crystal	space group	case	method	remark	ionization potential [eV]	experiment
GaAl2As3	P3m1	(11-20) surface, 10.1 Å film	LDA	-	5.4	-
ordered Ga₀.₅Al₀.₅P	R3m, No. 160	(112̄0) surface, 5.8 Å film	HSE06@PBE	-	6.0	-
Bi₂Sb₄Te₆Se₃	-	nanosheet	PBEsol	-	5.1	-
CdCl₂ (cadmium chloride)	Pnnm, No. 58	(001) surface, 5.8 Å film	r2SCAN	-	7.6	-
ordered HgSe₀.₅Te₀.₅	R3m, No. 160	(112̄0) surface, 4.5 Å film	PBEsol	-	5.2	-
ordered Sc₀.₈Al₀.₂N	Immm, No. 71	(010) surface, 8.9 Å film	vdW-DF-cx	-	3.6	-
Ga3Al2P3As2	R3m	(11-20) surface, 7.8 Å film	PBE	-	5.4	-
Sr₂H₃I	P3̄m1, No. 164	(112̄0) surface, 10.6 Å film	LDA	-	3.8	-
hexagonal GaTe	P63/mmc	sheet, 2 layers	LDA	-	5.1	GaTe (C2/m): ionisation energy = 4.95 eV
ZnH₂O₂	-	neutral hydrogen vacancy (VH) in a sheet, 35-atom cell	PBE	doubtful	3.8	-
ordered Sc₀.₈In₀.₂N	I4/mmm, No. 139	(110) surface, 4.5 Å film	PBEsol	-	3.7	-
Ag2GeS3	Cmc21	(100) surface, 5.8 Å film	PBEsol+D3(BJ)	-	5.7	-